* Si (space group No. 227), cleavage fracture on a (111) plane decorated with Mg_Si substitutional defects, 1.95 Mg per nm² or 1 per 4 primitive cells of the plane, neutral cell, cut between atomic planes 2.36 Å apart: r2SCAN (remark: not checked against measurements) change in unrelaxed cleavage energy per Mg atom with respect to the pristine crystal -1.42 eV, ideal cleavage strength (rigid separation) 19.2 GPa, change in peak cohesive stress (σ_max − σ_max,pure)/σ_max,pure -13.5 %
* w-ZnO, (0001) film at +2% biaxial strain: r²SCAN+rVV10 (remark: not checked against measurements) electromechanical coupling factor kt² 14.1 %